Formula, Symmetry, System, Theory, Result
Al₅RuSc, "P4/mmm, No. 123", -, HSE06, E_f -0.6 eV per atom
InAlAsSb, P4/mmm, on the lattice of InGaAsSb, r2SCAN, average nearest-neighbour interatomic distance 2.846 Å; ⟨d⟩ from the Al site to its 6 NNs 2.870 Å